Calculations on a neutral Sn self-interstitial in ScCuSnS3 [P2_1/m, No. 11] (36-atom cell, from the pure elements) with r2SCAN meta-GGA (remark: doubtful: the cell, or its vacuum, may be too small for this result) yield a defect formation energy of 2.2 eV.
With MACE-MPA-0 (machine-learned potential), we obtain for the neutral Y vacancy in Y2Co3AlGe4 [P-4m2, No. 115] (30-atom cell, from the pure elements) a defect formation energy of 4.1 eV.
With HSE06 hybrid DFT, we obtain for a neutral La vacancy (site 4 of 5) in MgLa12Al3 [P4/mmm] (32-atom cell, from the pure elements) (remark: doubtful: it includes the strain energy of another functional's geometry) a defect formation energy of 1.3 eV.
With r²SCAN+D3(BJ)-ATM, we obtain for the neutral Zr vacancy (site 1 of 2) in ZrPdAs [P6_3/mmc, No. 194] (36-atom cell, from the pure elements) a defect formation energy of 2.6 eV.
With DFT (PBEsol), we obtain for the neutral Cr vacancy in La2ZnCrO6 [R-3, No. 148] (40-atom cell, from the pure elements) a defect formation energy of 6.8 eV.
With vdW-DF, we obtain for a neutral Bi-on-P antisite in Ba4PBiO [I4mm, No. 107] (35-atom cell, from the pure elements) (remark: doubtful: it includes the strain energy of another functional's geometry) a defect formation energy of 0.4 eV.
With PET-OMAD-S (machine-learned potential), we obtain for neutral B at an interstitial site in AuNiSb [F-43m, No. 216] (24-atom cell, from the pure elements) a defect formation energy of 1.9 eV.
Calculations on neutral B at an interstitial site in LaPd3S4 [Pm-3n, No. 223] (32-atom cell, from the pure elements) with optB88-vdW (remark: doubtful: it includes the strain energy of another functional's geometry) yield a defect formation energy of 2.1 eV.
With rVV10, we obtain for the neutral Zr vacancy in ZrPtS3Te [P3m1, No. 156] (24-atom cell, from the pure elements) a defect formation energy of 7.6 eV.
With r²SCAN+D3(BJ), we obtain for a neutral V interstitial in KVS2O8 [R-3] (36-atom cell, from the pure elements) a defect formation energy of 0.9 eV.
Calculations on a neutral As self-interstitial in Ga3Al2N2As3 [Cm, No. 8] (40-atom cell, from the pure elements) with r²SCAN+D3(BJ) yield a defect formation energy of 2.4 eV.
Calculations on the neutral Al vacancy in Sr2Au2Al [C2/m, No. 12] (30-atom cell, from the pure elements) with r2SCAN meta-GGA yield a defect formation energy of 0.9 eV.
Calculations on the neutral S vacancy (site 6 of 9) in TiSn4S9Se [P1, No. 1] (30-atom cell, from the pure elements) with r²SCAN+D3(BJ) yield a defect formation energy of 2.2 eV.
Calculations on the neutral Al vacancy (site 1 of 4) in Ga4Al4As7Sb [Cm, No. 8] (32-atom cell, from the pure elements) with HSE06 hybrid DFT (remark: doubtful: it includes the strain energy of another functional's geometry) yield a defect formation energy of 4.6 eV.
Calculations on the neutral S vacancy in Sr4SSe3 [P2/c, No. 13] (32-atom cell, from the pure elements) with BEEF-vdW (remark: doubtful: it includes the strain energy of another functional's geometry) yield a defect formation energy of 5.0 eV.
With DFT (PBEsol), we obtain for a neutral Ti vacancy (next to 1 C and 3 N) in Ti8C2N3 [C2/m] (26-atom cell, from the pure elements) a defect formation energy of 4.5 eV.